DFT results

## monoclinic WMoSc$_2$Mg$_2$O$_8$ (#12), under uniaxial strain of -1.5% in the [010] direction
PET-OMat-S (machine-learned potential) results
remark: not the ground state; doubtful: it relaxed to a cell whose proportions differ from the given one's by over 8%
energy relative to the unstrained cell: 1.723 meV/atom
uniaxial stress, positive in tension: -2.803 GPa

## orthorhombic Bi$_2$CsF$_7$ (#65), under uniaxial strain of +0.75% in the [001] direction
r2SCAN meta-GGA results
energy relative to the unstrained cell: 0.435 meV/atom
uniaxial stress, positive in tension: 0.949 GPa